First-principles data

Formula  System  Theory  Remark  Result
bare monoclinic HfO2(-111)  Si atom (in C4H12NSi; bonded to N and 2 C, and to O of the surface) of reacted SiMe2(NMe2)2 (split into C4H12NSi (on Hf and O) and C2H6N (on Hf)), coverage 0.76 per nm²  r2SCAN+rVV10  other products may be lower  bond length Si-N 1.80 Å; shortest bond length Si-C 1.85 Å; longest bond length Si-C 1.86 Å; bond length Si-O (to the surface) 1.63 Å; height above the adsorbate-free surface's top heavy atom 1.6 Å
beta-silicon nitride  N-site vacancy complexed with a Si-on-N antisite defect, charge +1, C1 symmetry  RPBE at r2SCAN's lattice  -  bond length Si-N (at the defect) 1.956 Å
pristine Ru(0001)  Si atom (in C5H16NSi2; bonded to N and 3 C) of reacted SiMe3(NHSiMe3) (split into C5H16NSi2 (on Ru) and CH3 (on Ru)), coverage 0.99 per nm²  r2SCAN+rVV10  other products may be lower  bond length Si-N 1.78 Å; shortest bond length Si-C 1.86 Å; longest bond length Si-C 1.87 Å; height above the adsorbate-free surface's top heavy atom 3.5 Å
clean (0001)-oriented α-Al2O3 surface  Si atom (bonded to N and 3 C) of intact adsorbed SiMe3(NMe2), coverage 0.73 per nm²  r2SCAN+rVV10  -  bond length Si-N 1.83 Å; shortest bond length Si-C 1.85 Å; longest bond length Si-C 1.87 Å; height above the adsorbate-free surface's top heavy atom 3.3 Å
Si(100)-(2×1), with one NH2 and one H on each dimer, and every NH2 on the same side of the row  surface Si atom (bonded to N and 2 Si, and to O of the adsorbate; 1.5 Å below the adsorbate-free surface's top heavy atom) beside reacted H2O2 (split into H2O (with no bond to the surface) and O (on Si)), coverage 0.85 per nm²  r2SCAN+rVV10  other products may be lower  bond length Si-N 1.71 Å; shortest bond length Si-Si 2.35 Å; longest bond length Si-Si 2.38 Å; bond length Si-O (to the adsorbate) 1.66 Å